HfO₂ (space group Pca2₁, orthorhombic), interstitial H (Hᵢ), net spin 1 μB at charge 0 and 0 μB at charge -1, in a metastable form at charge 0
functional: r2SCAN meta-GGA
remark: one charge is never the lowest (negative U); such energies were too low in their lab check
vertical optical emission energy, conduction band to defect, charge 0 before capture: 0.80 eV
vertical defect-to-conduction-band transition energy, initial charge -1: 4.71 eV
vertical photoluminescence energy for hole capture at charge -1: 0.22 eV
vertical excitation energy from the VBM to the defect level, initial charge state 0: 4.14 eV